Calculated properties

compound  space group  case  method  remark  result
GaIn$_2$As$_3$(11$\bar{2}$0) surface  P3m1  6.4 Å thick layer  MACE-MPA-0 (machine-learned potential)  -  surface energy 0.48 J/m2
Ni4TiGeO8  F-43m  N substituting for O (next to 1 Ge), 3.12% N  DFT (PBEsol)  not the ground state  calculated widest gap near the Fermi level 0.367 eV; calculated gap between filled and empty levels 0.000 eV
ZrSi$_2$N$_4$  Imma  -  GFN1-xTB (tight binding)  -  volume 10.1 Å³/atom
ZnPS$_3$  C2/m  free-standing 2D crystal, layer number N = 1  PBE+D3(BJ)  -  ionization energy 6.02 eV
TiSi  P63/mmc  -  DFT (PBE)  doubtful  density of states within about 0.2 eV of the Fermi level 0.499 states/eV per atom
rhombohedral Sb  R-3m  Pb substituting for Sb, 1 in 32  DFT (PBEsol)  -  lattice constant a 4.312 Å; lattice constant c 11.14 Å; mean distance from the doped site to its 6 nearest neighbours 3.141 Å; change in volume per atom 0.398 %
α-cristobalite-like carbon dioxide(100) surface  -  4.0 Å thick layer  PBE0@PBE  -  ionization energy 9.64 eV
SnSi2  I4/mmm  (110) surface, 9.4 Å film  PW91+SOC  -  work function 4.31 eV
BiSb$_3$Te$_6$  Cm  neutral v$_{\mathrm{Te}}$ defect (site 4 of 6), 30-atom supercell  PBE+D3(BJ)  doubtful: the average over energy may be far from the value at the Fermi level itself, and can even change the other way  density of states within about 0.4 eV of the Fermi level 0.265 states/eV per atom
AuPd  R$\bar{3}$m  neutral v$_{\mathrm{Pd}}$ defect, 32-atom cell, Au-rich growth conditions  optB88-vdW  doubtful: it includes the strain energy of another functional's geometry  formation energy 1.17 eV
K4PCl  R-3m  S substituting for P, 1 in 4  DFT (PBEsol)  -  lattice constant a 5.467 Å; lattice constant c 25.94 Å; mean distance from the doped site to its 8 nearest neighbours 3.221 Å; change in volume per atom 0.013 %
KNaSe  Pnma  (001) surface, 8.8 Å film  DFT (PBE)  -  ionization energy 3.33 eV
tolbachite (copper(II) chloride)  C2/m  free-standing 2D crystal, N = 3 layers  PBE+D3(BJ)  -  largest spin moment on one atom 0.517 μB
lithium aluminate  P4$_1$2$_1$2  N$_{\mathrm{O}}$ defect, 6.25% N-doped  B3LYP  -  calculated gap between filled and empty levels 3.205 eV; net spin moment of the cell 1 μB; largest spin moment on one atom 0.558 μB
Pd$_3$PtGe$_4$  Pm  neutral H$_{\mathrm{i}}$ defect, 32-atom supercell, elemental reference states  r2SCAN meta-GGA  doubtful: it includes the strain energy of another functional's geometry  formation energy 1.04 eV
alpha-silicon nitride  P31c  C$_{\mathrm{N}}$ defect (site 2 of 4), on 1 of 16 sublattice sites  revTPSS  -  largest spin moment on one atom 0.359 μB